Q: What does r2SCAN give for the (01-12) surface plane of TaLiO3 (R3c, #161) (LiNbO3-type, 18.7 Å thick slab, relaxed (1×1) surface cell, cleaved between atomic layers 1.03 Å apart, opposite faces Li- and O-terminated, O atom 0.16 Å below the topmost atom of the Li-terminated face) (remark: may depend on the slab's thickness)?
A: The out-of-plane displacement Δz from the bulk site (positive outward) is 0.08 angstrom, the lateral atomic relaxation from the bulk-truncated position is 0.04 angstrom, the partial charge from Bader analysis is -1.28 e and the d_min(O-Ta) is 1.836 angstrom.